| crystal | symmetry | theory | min. optical phonon freq. at Γ (imag. as negative) [cm-1] | isotropic average of the lattice thermal conductivity tensor at 300 K [W/mK] | lattice contribution to the thermal conductivity normal to the c axis at 300 K [W/mK] | lattice contribution to the c-axis thermal conductivity at 300 K [W/mK] | directionally averaged lattice thermal conductivity at 300 K without isotope scattering [W/mK] |
|---|---|---|---|---|---|---|---|
| Ba3Sc2O6 | I4/mmm | DFT-r2SCAN | 68.33 | 4.421 | 4.994 | 3.276 | 4.429 |